DFT results

* Li2AuSb [F-43m]: r²SCAN+rVV10 net magnetic moment μ 0.00 μB/atom
* Fe4Ni15Si [P4/mmm]: r2SCAN (remark: the magnetic order is undecided) net magnetic moment μ 1.11 μB/atom
* Sc3MgIn4 [P4/mmm]: r2SCAN net magnetic moment μ 0.00 μB/atom
* K8Ag8Bi7RhCl40 [P-1]: HSEsol net magnetic moment μ 0.00 μB/atom
* Ga4Al2O9 [P-3c1]: r²SCAN+rVV10 net magnetic moment μ 0.00 μB/atom
* AgHgO2 [C2/m]: r2SCAN net magnetic moment μ 0.00 μB/atom
* Rb4LaBi(IO3)10 [C2]: r²SCANh net magnetic moment μ 0.00 μB/atom
* In3Te2 [P-3m1]: r2SCAN net magnetic moment μ 0.00 μB/atom
* CaCd2Sb2 [P-3m1]: HSE06 net magnetic moment μ 0.00 μB/atom
* Sr2Pt4Si2AsP [I-4m2]: r2SCAN net magnetic moment μ 0.00 μB/atom
* Ga2SnS [I-42d]: r2SCAN net magnetic moment μ 0.00 μB/atom
* triniobium aluminide [P63/mmc]: r2SCAN net magnetic moment μ 0.00 μB/atom
* La4B6O15 [C2/c]: LDA net magnetic moment μ 0.00 μB/atom
* LiEuH3 [Pm-3m]: r2SCAN net magnetic moment μ 1.40 μB/atom
* SrCa7Sn4Se16 [C2/m]: HSEsol net magnetic moment μ 0.00 μB/atom
* Cu2MgSnSe4 [I-42m]: HSE06 net magnetic moment μ 0.00 μB/atom